EtCOOH adsorbed on bare Mo(110) (molecular adsorbate, areal density 0.89 nm⁻²) was studied in rev-vdW-DF2, where its shortest C(adsorbate)-Mo(surface) bond length equals 2.22 Å.
SiPh(OMe)3 adsorbed on bare β-Mo2N(001) (coverage 0.69 per nm², intact) was studied in rev-vdW-DF2 (remark: the surface is metastable, as it has a lower form), where its shortest C(adsorbate)-Mo(surface) bond length equals 2.21 Å.